Calculated properties

With HSE06 at r2SCAN's lattice, we obtain for the N-N pair (N_Si–N_i) in elemental silicon (charge 0, C2 symmetry) a ⟨d(N–Si)⟩ (other N of the defect pair, 3 neighbors, 64-site cell, 1 k-point) of 1.795 Å and an average distance between one of the two defect N atoms and 3 neighboring Si atoms (64-site supercell, single k-point) of 1.795 Å.